Crystal & Space group & System & Functional & Remark & Energy of formation [eV] \\
\hline
Hf2ZrNi4Si4 & C2/m, #12 & neutral Si self-interstitial, vs. pure elements, 33 atoms/cell & PBEsol & - & 2.66 \\
Ta2MoRh9 & P4/mmm & neutral Mo-on-Ta antisite, 48-atom cell, from the pure elements & HSE06 & doubtful: it includes the strain energy of another functional's geometry & 2.31 \\
ZrIrCuAl & F-43m, #216 & neutral Zr vacancy, vs. pure elements, 32 atoms/cell & MACE-MPA-0 (machine-learned potential) & - & 0.72 \\
Al4NP2As & Pmm2 & neutral P vacancy (site 1 of 2), 32-atom cell, from the pure elements & PET-OMat-S (machine-learned potential) & - & 3.27 \\